DFT results

Compound  Space group  Functional  Remark  Result  expt.
CaGe2Cl4  C2/m  HSEsol  -  volume 25.0 Å³/atom  -
CsBa2GaTe4  I-42m  r²SCAN  -  calculated band gap 1.89 eV  -
Mg2BN2Cl  Imm2  r²SCAN  -  density 2.43 g/cm³; energy above competing phases 44 meV/atom; cohesive energy 4.76 eV/atom  Mg2BN2Cl (orthorhombic): density = 2.385 g/cm³ (powder, X-ray density)
CaPt2O4  P42/mmc  r²SCAN+rVV10  the magnetic order is undecided  largest atomic moment 0.10 μB; magnetisation 0.07 T; size of the spin polarisation at Fermi level 25 %; lead of parallel spins over the best other order 1 meV per magnetic atom  -
Tl4Ca3Mn2S7  P3m1  r²SCAN  -  density 5.05 g/cm³; energy above competing phases 24 meV/atom; cohesive energy 3.95 eV/atom  -
RhZrTe  F-43m  PBE  -  net moment 0.00 μB/atom  -
Rb2Te2  P4/mbm  r²SCAN+rVV10  -  net moment 0.00 μB/atom  -
NaAgF2  Fd-3m  HSE06  -  calculated least direct gap 3.39 eV  -